First-principles data

compound; case; functional; remark; shortest Cu-Cu bond distance [Å]; upper end of the Cu–Cu bond-length range [Å]; r(Cu_surf–Al_ads) [Å]
bare Cu(111); "surface Cu atom (bonded to 11 Cu, and to Al of the adsorbate; 2.0 Å below the adsorbate-free surface's top heavy atom; one of 3 alike) beside the adsorbed product of the step AlMe* → Al* + Me* (earlier: AlMe3 monomer dissociates at its bond to Me, then the fragment gives Me to the face), coverage 1.14 per nm²"; r2SCAN+rVV10; the product may have lower forms; 2.50; 2.55; 2.65